Calculated properties

DFT (PBEsol) predicts that SrPt2 (Fd-3m) (cell parameters taken from BaPt2) has a bulk modulus B of 105 GPa.
PET-OMat-S (machine-learned potential) gives HfTaAlC (P-3m1) a bulk modulus B of 155 GPa.
DFT (PBEsol) gives AgCuIn4 (I422) a bulk modulus B of 72 GPa.
DFT (PBE) predicts that rubidium chloride (RbCl) (Fm-3m) (cell parameters taken from KCl) has a bulk modulus B of 28 GPa. In the lab, unstrained RbCl (NaCl structure, Fm-3m) shows a bulk modulus of 15.6 GPa (298 K, adiabatic).
PET-OMat-S (machine-learned potential) predicts that ZrTi3Nb2N6 (P4/mmm) has a bulk modulus B of 263 GPa.
PET-MAD-S 1.6 (machine-learned potential) gives GeSi5 (P3m1) a bulk modulus B of 85 GPa.
DFT (PBEsol) predicts that In3P2As (Imm2) has a bulk modulus B of 63 GPa.
PET-OMAD-S (machine-learned potential) predicts that Mg4SSeTe2 (R3m) has a bulk modulus B of 41 GPa.
MACE-MPA-0 (machine-learned potential) predicts that tin nitride (Sn3N4) (I-43d) has a bulk modulus B of 111 GPa. Experimentally, Sn3N4 (γ, spinel, Fd-3m) has a bulk modulus of 149 GPa (equation of state).
DFT (PBEsol) gives Ba2ScTaO6 (P4/mmm) (P4/mmm-type order, 67% pairs of dissimilar atoms) a bulk modulus B of 159 GPa.
DFT (PBEsol) predicts that germanium antimonide (GeSb) (Fm-3m) (cell parameters taken from SnSb) has a bulk modulus B of 27 GPa.
DFT (PBEsol) gives In2NP (P-4m2) a bulk modulus B of 91 GPa.
PET-OMAD-S (machine-learned potential) predicts that RbI (Pm-3m) (on the lattice of CsI) has a bulk modulus B of 8 GPa. Experiment gives unstrained RbI (Fm-3m) a bulk modulus of 10.532 GPa (isothermal).
DFT (PBEsol) predicts that CuAgCl2 (P-4m2) has a bulk modulus B of 47 GPa.
rev-vdW-DF2 gives PbSnBr4 (R-3m) a bulk modulus B of 16 GPa.
DFT (PBE) predicts that zinc-blende magnesium telluride has a bulk modulus B of 34 GPa.